First-principles data

Task: estimate the r2SCAN ΔSCF on r2SCAN+rVV10 geometries result for a C atom (in CH2O2; bonded to H and 2 O, and to C of the surface) of reacted HCOOH (turned into C2H5O2 (with CH3 from the slab, on Si)) on amorphous SiO2 bearing 4.1 silicon-bound CH3 groups per square nanometer (coverage 0.69 per nm²) (remark: not checked against measurements; one small patch, and a learned potential made the glass; other products may be lower).
Answer: C 1s binding energy shift vs. gaseous HCOOH (reference C bonded to H and 2 O) -2.47 eV, initial-state part of the C 1s shift (relative to C bonded to H and 2 O in gaseous HCOOH) -0.79 eV and final-state (screening) part of the C 1s shift (relative to C bonded to H and 2 O in gaseous HCOOH) -1.68 eV

Task: estimate the RPBE ΔSCF on r2SCAN+rVV10 geometries result for a C atom (in C2H5; bonded to 2 H and C, and to 3 Ru of the surface; one of 2 alike) of the adsorbed product of the step ZnEt* → Zn* + Et* (earlier: ZnEt2 dissociates at its bond to Et) on Ru(0001) (clean surface) (coverage 0.99 per nm²) (remark: not checked against measurements; the product may have lower forms).
Answer: shift in carbon 1s binding energy from that of C bonded to 3 H and C in diethylzinc (DEZ) vapor, once the pre-adsorption surface work function is added -0.98 eV